Calculated properties

[r2SCAN+rVV10] two-layer HfSe3 slab (remark: this method failed a lab check: work of separation): interlayer separation energy = 0.331 J m⁻²
[r2SCAN+rVV10] P4/mmm Ba2Nb5O9(001) on Fm-3m Au(110), fit 4: work of interfacial separation = 1.58 J m⁻², shortest interfacial contact distance = 2.94 Å, contact potential difference Φ(film) − Φ(substrate) = -3.23 eV
[r2SCAN+rVV10] Ta2C(01−12)/Zr(0001) interface: work of separation (WoS) = 4.05 J m⁻², work of adhesion Wad (at most 2γ_metal) = 3.90 J m⁻², θc = 0 deg, equilibrium interfacial distance d0 = 1.84 Å
[r2SCAN+rVV10] NiO(100) (Fm-3m) on top of BaZrN2(001) (P4/nmm): work of interfacial separation = 1.21 J m⁻², shortest interfacial contact distance = 2.16 Å, dipole potential step across the interface = 2.45 eV
[r2SCAN+rVV10] tetragonal zirconia-structured HfO2(001)/Zn(0001) interface (remark: this method failed a lab check: a work of adhesion's change between two substrates): work of separation (WoS) = 0.460 J m⁻², work of adhesion Wad (at most 2γ_metal) = 0.457 J m⁻², θc = 102 deg
[r2SCAN+rVV10] In(110) (I4/mmm) on top of Pt3Ge2(101) (Pnma): work of interfacial separation = 1.92 J m⁻², shortest interfacial contact distance = 2.68 Å, contact potential difference Φ(film) − Φ(substrate) = -1.11 eV
[r2SCAN+rVV10] ScGe(010) (Cmcm) on top of Ru(0001) (P6_3/mmc), fit 3: work of interfacial separation = 3.29 J m⁻², shortest interfacial contact distance = 2.47 Å, contact potential difference Φ(film) − Φ(substrate) = -2.34 eV
[r2SCAN+rVV10] Ni2Si(001) (Pnma) on top of TiGe2(111) (Fddd): work of interfacial separation = 2.75 J m⁻², shortest interfacial contact distance = 2.21 Å, contact potential difference Φ(film) − Φ(substrate) = 0.130 eV
[r2SCAN+rVV10] P-3m1 ZrSe2(0001) on P-6c2 BaTiSi3O9(0001): work of interfacial separation = 0.518 J m⁻², shortest interfacial contact distance = 2.00 Å, dipole potential step across the interface = 0.531 eV
[r2SCAN+rVV10] NbAu2(10-10) (P6/mmm) on top of SrMg2N2(10-11) (P-3m1), fit 3 (remark: this method failed a lab check: work of separation): work of interfacial separation = 2.28 J m⁻²
[r2SCAN+rVV10] Ta-ended Ta2AlC(0001)/CoAl(110) interface: work of separation (WoS) = 5.04 J m⁻², work of adhesion Wad (at most 2γ_metal) = 5.04 J m⁻², θc = 27.9 deg, equilibrium interfacial distance d0 = 2.20 Å
[r2SCAN+rVV10] GaN(10-10) (P6_3mc) on top of BiVO4(11-1) (C2/c): work of interfacial separation = 1.10 J m⁻², shortest interfacial contact distance = 1.89 Å, dipole potential step across the interface = 0.489 eV